Calculated properties

We ran harmonic transition-state theory on rev-vdW-DF2 on the reaction Ru(dmbd)(CO)3* + O* → Ru(dmbd)(CO)2* + CO2* on Ru(10-11) (dmbd: 2,3-dimethylbutadiene) (remark: this method missed its lab check on barriers; only an estimate, as no saddle converged) and found that its lg(kf/s⁻¹) at 200 °C, site-normalised, unit coverages is -4.3, its lg(kf/s⁻¹) at 300 °C, site-normalised, unit coverages is -1.2, its lg(kf/s⁻¹) at 400 °C, site-normalised, unit coverages is 1.0 and its log10 of the reverse rate coefficient in s⁻¹ per surface site at 300 °C, for unit coverages of the reacting species is 5.4.
When a chromium dopant on a hafnium site in monoclinic HfO2 (P2_1/c) (charge 0, spin 1, about C1 symmetry, nucleus: O with 1 Cr at 2.06 Å and 3 Hf at 2.17 to 2.26 Å, 2.06 Å from the atom with the most spin) is calculated with r2SCAN on HSE06 geometries (remark: in a test radical the isotropic part was over 25% off the all-electron value), the isotropic hyperfine interaction with the oxygen-17 nucleus is 0.34 MHz and the anisotropic part b of the ¹⁷O hyperfine interaction (A∥ = a_iso + 2b) is 2.21 MHz.
When the W vacancy at the stacking fault on (110) in WSi2 (I4/mmm) (with a shift of 1/4[1-11]) is calculated with PBEsol on r2SCAN geometries (remark: not checked against measurements), the E_seg at the site nearest the fault plane, negative for binding is 0.127 eV and the E_seg at the most stable site near the fault, negative for binding is -0.384 eV.
When the gas-phase ion-pair formation e⁻ + SnH2I2 → SnHI2⁺ + H⁻ + e⁻ is calculated with CCSD(T)//ωB97X-D3(BJ) (remark: not checked against measurements), the reaction threshold energy from thermochemistry at 0 K is 9.76 eV.
When the aqueous cleavage of the Si-Cl bond of Si(SiH3)3-Cl (a cluster model of silicon after a halogen's etch) by water (helped by F⁻) (3 further explicit waters, etchant at 1 mol/L, direct path with no adduct) is calculated with r2SCAN-D4/SMD//B3LYP-D4 (remark: this method missed its lab check; no saddle was found, so a constrained structure stands in for it), the G(TS) − G(separated reactants) at 25 °C for forming Si-O, breaking Si-Cl and transferring H is 38.0 kJ/mol.
We ran r2SCAN ΔSCF on r2SCAN+rVV10 geometries on a Cl atom (bonded to Sn; accepting 2 H bonds from N; one of 4 alike) of intact adsorbed SnCl4 on β-Si3N4(0001) surface with 6.0 NH2 and 6.0 NH groups per nm² (adsorbate coverage of 0.67 per nm²) (remark: its lab check passed, but had no case like this) and found that its Cl 2p3/2 binding energy (referenced to the vacuum level of the adsorbate-free surface, calibrated to one measured line) is 202.75 eV.
When a neutral Sc atom interacting with a neutral Sn atom in vacuum (lowest electronic state found, classical scattering, repulsive part of the potential, vs. center-of-mass energy) is calculated with scalar-relativistic Hartree-Fock (remark: not checked against measurements), the diffusion cross-section Q⁽¹⁾ at E = 100 eV is 4.79 Å², the diffusion cross-section Q⁽¹⁾ at E = 300 eV is 2.79 Å², the diffusion cross-section Q⁽¹⁾ at E = 1000 eV is 1.43 Å² and the diffusion cross-section Q⁽¹⁾ at E = 3000 eV is 0.724 Å².
We ran HSE06 on r2SCAN geometries on a Ga atom (bonded to 5 O at 1.83 to 2.17 Å) in a-InGaZnO4 cooled at a rate of 270 × 10¹² K/s (pristine structure from quench run 1) (remark: such values missed their lab check; a learned potential made the glass) and found that its quadrupole interaction constant C_Q of the ⁷¹Ga nucleus is -16.9 MHz.
We ran ωB97M-V//ωB97X-D3(BJ) on dissociative electron capture by gaseous W(CO)5(OH2) to form the W(CO)4(OH2)⁻ anion and neutral CO (remark: not checked against measurements) and found that its reaction threshold energy from thermochemistry at 0 K is 0.38 eV.
When Ni8Bi8SI (P4) (r2SCAN structure) is calculated with r2SCAN+SOC, the G/A (ballistic) across (001) is 0.404 ×10¹⁵ S/m², the G/A (ballistic) across (100) is 0.130 ×10¹⁵ S/m², the G/A (ballistic) across (110) is 0.138 ×10¹⁵ S/m², the G/A (ballistic) across (101) is 0.376 ×10¹⁵ S/m² and the G/A (ballistic) across (111) is 0.353 ×10¹⁵ S/m².
When a free-standing (100) film of 6 cation layers cut from rutile (P42/mnm) TiO2 (2×2 cell, with 5 H2O taken up on each face per 54 Å² cell) is calculated with r2SCAN+rVV10 (remark: not checked against measurements), the average Bader charge per cation in cation layer 1 from each surface, both sides averaged is 2.32 e, the average Bader charge per cation in cation layer 2 from each surface, both sides averaged is 2.36 e and the average Bader charge per cation in cation layer 3 from each surface, both sides averaged is 2.36 e.
We ran HISS on nitrogen substituting for oxygen in amorphous indium gallium zinc oxide (In:Ga:Zn = 2:1:3) (EF = E_CBM, μ referenced to ½N2 and ½O2) (remark: a learned potential made the glass; not checked against measurements, and a related check on crystals missed; a single hole may be bound too weakly) and found that its σ of the defect formation energy E^f over all sampled sites for q = 0 is 0.24 eV.